First-principles data

Formula  System  Functional  Highest occupied level of the slab (relative to vacuum) [eV]  Lowest unoccupied level of the slab (relative to vacuum) [eV]
α-cristobalite SiO2(101) with 4.9 single silanols per nm²  1.63 nm² cell  HSE06-D3(BJ)//r2SCAN+rVV10  -9.17  -1.40